First-principles data

We ran HISS on a (11$\bar{2}$0)-oriented trigonal Li$_2$ZrF$_6$ surface (5.0 Å thin film) (remark: doubtful: it includes the strain energy of another functional's geometry) and found that its surface energy per unit area is 0.46 J m⁻².

When a (100)-oriented Sc$_5$GeTe$_5$ surface [C2/m] (18.1 Å thin film) is calculated with PET-MAD-S 1.6 (machine-learned potential), the surface energy per unit area is 0.90 J m⁻².

When a 2D sheet of BiSbTe$_3$ [Pmn2$_1$] (1L nanosheet) is calculated with TM, the average electron effective mass is 0.12 mₑ.

We ran DFT-PBEsol on AlTa$_2$W$_5$ [Pm] and found that its density of states within about 0.4 eV of the Fermi energy is 0.639 states/eV per atom, its Hill shear modulus is 102.9 GPa, its VRH-averaged elastic modulus E is 272.8 GPa, its Poisson's ratio (Hill) is 0.326, its longitudinal wave speed c$_L$ in a polycrystal is 4.846 km/s and its transverse wave speed c$_T$ in a polycrystalline solid is 2.464 km/s.

We ran DFT-HSE06 on a (100)-oriented Cu$_2$AlBSe$_4$ surface [I$\bar{4}$] (5.4 Å thin film) (remark: doubtful: the cells may differ in a second way, such as a distortion that only some of them made, so their differences needn't come from the stated change) and found that its VBM depth below vacuum is 6.12 eV.

When a $\mathrm{N_{O}}$ center (site 2 of 6) in TaNbO$_5$ [C2] (5% N doping) is calculated with DFT-HSE06, the calculated highest occupied to lowest unoccupied eigenvalue gap is 1.774 eV, the total magnetization of the cell is 1 Bohr magnetons and the maximum local spin moment is 0.557 Bohr magnetons.

When a $\mathrm{Ga_{Zn}}$ center in La$_2$ZnPtO$_6$ [C2/m] (1/4 substitution) is calculated with DFT-PBEsol (remark: doubtful: the moment doesn't fit the electron count, so bands are partly filled on this k-mesh), the total magnetization of the cell is 0.549 Bohr magnetons and the maximum local spin moment is 0.125 Bohr magnetons.

When Ca$_2$Ag$_2$AlGa$_5$ [Amm2] is calculated with DFT-r2SCAN, the enthalpy of formation is -0.35 eV atom⁻¹.

When a $\mathrm{H_{i}}^{×}$ center in AgCuSnTe$_3$ [P2$_1$/m] (calculated in a cell of 24 atoms) is calculated with r2SCAN-L, the density of states within about 0.4 eV of the Fermi energy is 0.374 states/eV per atom.

We ran DFT-r2SCAN on a (110)-oriented Hf$_3$Ti$_2$N$_5$ surface [I4/mmm] (8.8 Å thin film) (remark: doubtful) and found that its density of states within about 0.2 eV of the Fermi energy is 0.445 states/eV per atom.

We ran HSE03 on a (11$\bar{2}$0)-oriented Cr$_2$C surface [R$\bar{3}$m] (4.1 Å thin film) (remark: doubtful: it includes the strain energy of another functional's geometry) and found that its surface energy per unit area is 3.45 J m⁻².

When a (110)-oriented Rb$_2$OsF$_6$ surface [Fm$\bar{3}$m] (12.2 Å thin film) is calculated with SevenNet-l3i5 (machine-learned potential), the surface energy per unit area is 0.18 J m⁻².

When a $\mathrm{Na_{Mo}}$ center in wolframite-type MgMoO$_4$ [P2/c] (1/4 substitution) is calculated with DFT-r2SCAN, the substitutional energy is 11.87 eV.

We ran DFT-HSE06 on a (110)-oriented YScAgCu surface [F$\bar{4}$3m] (4.8 Å thin film) and found that its density of states within about 0.2 eV of the Fermi energy is 0.758 states/eV per atom.

When a (11$\bar{2}$0)-oriented SrPtSb surface [P$\bar{6}$m2] (9.0 Å thin film) is calculated with MS-B86bl (remark: doubtful: it includes the strain energy of another functional's geometry), the surface energy per unit area is 0.86 J m⁻².

We ran DFT (LDA) on a 2D sheet of Sb$_2$STe$_2$ (remark: doubtful) and found that its VBM depth below vacuum is 5.61 eV.